First-principles data

Formula & Space group & System & Theory & Remark & Result \\
\hline
InGaZnO$_4$ (space group R3m) doped with 1.4×10²¹ cm⁻³ Ge on 11.1% of the In sites & - & crystal with Ga and Zn in separate layers, periodic array of neutral dopants, at the undoped r2SCAN lattice, no spin-orbit coupling & LAK on r2SCAN geometries & the same calculation in HSE06 missed its lab check & Fermi level above the valence band edge 3.117 eV; rise of the absorption edge 1.150 eV; optical effective mass of the electrons 0.470 m_e; unscreened plasma energy 2.00 eV \\
gas-phase dissociative ionization e⁻ + MoO2(acac) → MoO(acac)⁺ + O + 2 e⁻ & - & acac: acetylacetonato & ωB97M-V//ωB97X-D3(BJ) & not checked against measurements & thermochemical threshold energy at 0 K 12.84 eV \\
the reaction Ir(CH2CHCH2)(CO)3* + O* → Ir(CH2CCH2)(CO)3* + OH* on Ir(111) & - & - & rev-vdW-DF2 & this method missed its lab check; a bond is so stretched that an adsorbate may be little more than its pieces; a ligand is bound by another atom than usual; the barrier may be far too high, as the path may not begin at the reactant's lowest pose & activation barrier from the separately adsorbed reactants 1.49 eV \\
diamond cubic Si & Fd-3m & Ga on Si's site next to interstitial C, net spin 0 μB at charge +1 and 1 μB at charge 0, in a metastable form at charge 0 & DFT (r2SCAN) & it has rearranged away from the named sites & mass-weighted displacement ΔQ between the charge states (+1/0) 8.97 amu^½ Å; largest displacement of an atom between the charge states (+1/0) 1.02 Å \\
InN (indium(III) nitride) & P6$_3$mc & nitrogen vacancy at the (10$\bar{1}$0) IDB* inversion domain boundary, charge +1 & DFT (r2SCAN) & not checked against measurements & segregation energy (on the site nearest the fault plane, negative if bound) -0.230 eV \\
fluorite-type nickel disilicide & - & Ni-site S & DFT-PBEsol & not checked against measurements & isotropic principal value of the elastic dipole (positive if it expands the crystal) 11.2 eV \\
Ar + La system (two neutral atoms in free space) & - & lowest electronic state found, relative to the separate atoms & scalar-relativistic PBE0 & not checked against measurements & interaction energy (2 Å apart) 5.393 eV; interaction energy (2.2 Å apart) 2.687 eV; interaction energy (2.4 Å apart) 1.255 eV; interaction energy (2.6 Å apart) 0.580 eV; interaction energy (2.8 Å apart) 0.280 eV; interaction energy (3 Å apart) 0.151 eV \\
gaseous ZnEt2(NMe3) & - & name: diethyl(trimethylamine)zinc & ωB97M-V without VV10//ωB97X-D3(BJ) & not checked against measurements & mean static electronic polarizability 18.8 Å³ \\
N_O defect at the (11$\bar{2}$0) 180° domain wall in R3c LiNbO$_3$ & - & the Y wall, charge -1, defect at (0.625, 0.875, 0.25) of the non-polar parent's rhombohedral cell, one defect per 82 Å² of wall & LDA on r2SCAN+rVV10 geometries & not checked against measurements & barrier for the same area of wall without the defect 0.141 eV \\
amorphous AlN & - & reaction Al-N + H2 → Al-H + H-N of one molecule with one Al-N bond, at one 2.04 Å bond picked for a low transition state, with the attacked Al bonded to 4 N, and the leaving N to 4 Al at angles of 87°, 114° and 116° to the bond & rev-vdW-DF2 on r2SCAN+rVV10 geometries & not checked against measurements; a learned potential made the glass; the search is unsure in glasses with a metal & energy of the molecule beside the bond before it reacts (relative to the free gas and the empty glass) 0.45 eV \\
HfSiO4 & I41/amd & vacancy of Si, charge 0, spin 1, about C1 symmetry, nucleus: Hf with 8 O at 2.01 to 2.39 Å, 3.32 Å from the atom with the most spin & DD-PBE0 on HSE06 geometries & a lower, rearranged state exists; the state is in doubt; the isotropic part lacks core polarization & isotropic ¹⁷⁷Hf hyperfine coupling a 5.31 MHz; axial ¹⁷⁷Hf hyperfine coupling b (A∥ = a + 2b) 1.44 MHz \\
I + Cs system (two neutral atoms in free space) & - & lowest electronic state found, relative to the separate atoms & scalar-relativistic r2SCAN & not checked against measurements & interaction energy (0.35 Å apart) 10341.3 eV; interaction energy (0.4 Å apart) 7216.5 eV; interaction energy (0.45 Å apart) 5174.1 eV; interaction energy (0.5 Å apart) 3801.5 eV; interaction energy (0.6 Å apart) 2102.4 eV; interaction energy (0.7 Å apart) 1272.0 eV \\
gas-phase reaction [Zn(NMe2)2]2 → 2 Zn(NMe2)2 & - & - & ωB97M(2)//PBE0-D3(BJ) & not checked against measurements & dissociation enthalpy at 298 K 158.4 kJ/mol \\
the aqueous cleavage of the Si-Ge bond of SiH2(GeH3)-GeH3 (a cluster model of SiGe) by OH⁻ & - & 3 further explicit waters, etchant at 1 mol/L, associative path & ωB97M-V/SMD//B3LYP-D4 & this method missed its lab check; ωB97M-V's barriers for Ge and SiGe are far above those from measured etch rates & Gibbs energy barrier at 25 °C (largest rise from the reactants or any minimum reached first) 51.8 kJ/mol; log10 of the Eyring rate per bond in s⁻¹ (25 °C, 1 mol/L of etchant) 3.7; log10 of the second-order Eyring rate constant per bond in L mol⁻¹ s⁻¹ (25 °C, dilute limit) 3.7 \\
Al$_3$V (vanadium trialuminide) & I4/mmm & Al self-interstitial, Al-Al dumbbell on Al's site, oriented about ⟨001⟩, D022 structure & r2SCAN + dilute-defect thermodynamics with r2SCAN vibrations & not checked against measurements; uses lower magnetic states in which it wasn't relaxed & log10 of the equilibrium concentration per lattice site at 400 °C (stoichiometric crystal) -35.4; log10 of the equilibrium concentration per lattice site at 400 °C (0.2 at.% excess Al) -33.1; log10 of the equilibrium concentration per lattice site at 400 °C (0.2 at.% excess V) -37.2 \\
amorphous In-Ga-Zn oxide (In:Ga:Zn = 1:1:2) & - & Zn atom (bonded to 4 O; 2.40 Å from the defect) at interstitial H (charge +1; as a hydroxyl; nearest metals Zn at 2.4 Å, Zn at 2.6 Å, Zn at 2.9 Å, In at 2.9 Å and In at 3.4 Å) & DFT (r2SCAN) & such values missed their lab check; a learned potential made the glass & quadrupole coupling C_Q of ⁶⁷Zn 23.1 MHz; field-gradient asymmetry η 0.56 \\
Mo (molybdenum) & Im$\bar{3}$m & free-standing (111) nanofilm (thickness 0.91 nm), 10 atomic layers & RPBE on rescaled r2SCAN geometries & - & density of states at the Fermi level 0.805 states/(eV atom) \\
beta-Si3N4 & P63/m & interstitial Ta, charge -2, spin 1/2, about C1 symmetry, nucleus: Si with 4 N at 1.83 to 1.93 Å, 2.85 Å from the atom with the most spin & hybrid DFT (HSE06) & a lower, rearranged state exists; the isotropic part lacks core polarization & isotropic ²⁹Si hyperfine coupling a 39.8 MHz; axial ²⁹Si hyperfine coupling b (A∥ = a + 2b) 1.46 MHz \\
amorphous Al$_2$O$_3$ surface at a coverage of 7.2 OH per nm² & - & O atom (bonded to C, and to Al of the surface) of intact adsorbed HCHO, coverage 0.90 per nm² & r2SCAN on r2SCAN+rVV10 geometries & one small patch, and a learned potential made the glass; the surface is metastable, as it has a lower form; at best metastable, as a reacted form is lower & Bader charge of O (ground state) -1.21 e \\
unsupported 6-cation-layer HfO$_2$ (010) slab cleaved from the monoclinic P21/c phase & - & with 2 H2O taken up on each face per 26 Å² cell & r2SCAN+rVV10 & not checked against measurements; sensitive to the arrangement of H; the k-mesh can miss a band edge & electron affinity (from the bulk band edge, mean of both faces) 1.40 eV \\
SiO$_2$ (silicon dioxide) & P3$_1$21 & α-quartz structure, in biaxial tension in (0001), equal strains in the plane, free along its normal & DFT (r2SCAN) & - & volume change (at 26% biaxial strain) 8.5 %; volume change (at 28% biaxial strain) 7.9 %; volume change (at 30% biaxial strain) 8.3 %; volume change (at 32% biaxial strain) 9.1 % \\
B-niobium(V) oxide & C2/c & Al interstitial & DD-RSH-CAM & a lower state may be missing; this method missed its lab check & transition level above valence band (+3/+2) 4.08 eV; transition level below conduction band (+3/+2) 0.88 eV \\
germanium-I & - & Zn hopping between interstitial positions, path: the lowest for long-range travel, charge +2 & DFT-PBEsol & the same calculation in r2SCAN missed its lab check & migration volume (positive if pressure raises the barrier) 3.9 Å³; slope of the migration barrier with tensile biaxial strain in the (001) plane -19 meV/%; slope of the migration barrier with tensile strain under uniaxial stress along [110] (minimum over orientations) -14 meV/%; slope of the migration barrier with tensile strain under uniaxial stress along [110] (maximum over orientations) -4 meV/% \\
H_i defect in amorphous Ga-Zn oxide, cation ratio Ga:Zn = 1:5 & - & 150-atom sample no. 3 & DD-PBE0 & a learned potential made the glass; not checked against measurements & transition level below conduction band (+1/-1, between each charge's most stable site, counting only the hydride at -1) -0.11 eV; transition level below conduction band (+1/-1, between each charge's most stable site) -0.03 eV \\
H-covered Si(001)-2×1, with its top two layers of Ge & - & reaction H* + H* → H2(g) (recombinative desorption) at neighbouring atoms of two dimers in one row (Ge-H and Ge-H), 2.36 nm² cell & transition-state theory on rev-vdW-DF2//r2SCAN+rVV10 & r2SCAN+rVV10 missed its lab check on barriers & log10 of the rate constant of crossing the barrier in s⁻¹ (400 °C) 4.7; log10 of the rate constant of crossing the barrier in s⁻¹ (600 °C) 7.0; log10 of the rate constant of crossing the barrier in s⁻¹ (800 °C) 8.5; log10 of the rate constant of crossing the barrier in s⁻¹ (1000 °C) 9.5 \\
gas-phase reaction SbMe2(NEt2) → SbMe2 + NEt2 & - & - & a collision-limit estimate on ωB97M-V//PBE0-D3(BJ) & not checked against measurements & log10 of an upper bound on the high-pressure rate constant in s⁻¹ (200 °C) -4.1; log10 of an upper bound on the high-pressure rate constant in s⁻¹ (300 °C) 0.0; log10 of an upper bound on the high-pressure rate constant in s⁻¹ (400 °C) 2.8 \\
Ge + In system (two neutral atoms in free space) & - & lowest electronic state found, spin-unrestricted & scalar-relativistic r2SCAN & - & expectation value of S² (0.3 Å apart) 0.75; expectation value of S² (0.35 Å apart) 1.75; expectation value of S² (0.4 Å apart) 0.75; expectation value of S² (0.5 Å apart) 0.75; expectation value of S² (0.6 Å apart) 0.76; expectation value of S² (0.7 Å apart) 0.75 \\
t-ZrO$_2$:Pb (P42/nmc) with 6.25% Pb on the cation sublattice and 3.12% charge-compensating V_O on the O sublattice & - & stress-free, one quasi-random Zr30Pb2O62 cell & r2SCAN+rVV10 & - & effective coordination number of Pb 6.0; mean bond length of Pb 2.448 Å; effective coordination number of Zr 6.7; mean bond length of Zr 2.150 Å; effective coordination number of O 3.4; mean bond length of O 2.159 Å \\
single H atom on free-standing single-layer 1H-WS$_2$ with a monovacancy in the upper S plane & - & at the transition state for passing through & HSE06-D3(BJ) on r2SCAN+rVV10 geometries & - & net spin moment 1 μB; size of the largest atomic moment that opposes the main one (in its PAW sphere) 0.08 μB; size of the largest atomic moment (in its PAW sphere) 0.46 μB; theoretical gap between the filled and empty levels at Γ (in a periodic sheet of 80 atoms) 1.13 eV \\
dissociation of adsorbed MoOBr$_3$ into MoBr$_3$* and O* on Si-terminated Mo$_3$Si(110) & - & - & rev-vdW-DF2 & - & Mo-O distance in the transition state (breaking bond) 2.55 Å; magnitude of the transition state's imaginary frequency (rigid slab) 152 cm-1; net Bader charge on the adsorbate in the transition state -2.00 e; zero-point correction to the forward barrier -0.03 eV \\
InP (F-43m) with Be replacing 3.12% of the In atoms (6.1×10²⁰ cm⁻³) & - & periodic array of neutral dopants, at the undoped r2SCAN+rVV10 lattice & DFT (r2SCAN) & not checked against measurements & mean linear lattice strain if the cell were freed -0.502 %; linear lattice strain per dopant density -8.18 Å³; theoretical change in the band gap from the dopants' lattice strain alone 0.088 eV \\
amorphous Ga-Zn oxide (Ga:Zn = 1:2) & - & O atom (neighbours Ga at 1.87 Å (which has 4 O), Zn at 1.93 Å (4 O), Zn at 2.00 Å (5 O), Zn at 2.01 Å (4 O)), defect-free, quenched sample 2 & DFT (r2SCAN) & not checked against measurements; a learned potential made the glass & initial-state O 1s binding-energy shift (relative to its element's mean in the defect-free film) -0.13 eV \\